First-principles data

When diffusion of the Ni vacancy along the coincidence interface of Si-terminated NiSi2(111) with Ti-terminated TiN(111) (7:12 surface unit cells, twist angle 10.9°, in-plane strain in TiN of -2.8% and -2.8%) is calculated with DFT (PBEsol) (remark: the same calculation in r2SCAN missed its lab check; an idealized interface), the segregation energy from the same defect in bulk NiSi2 (negative if bound) is -0.37 eV.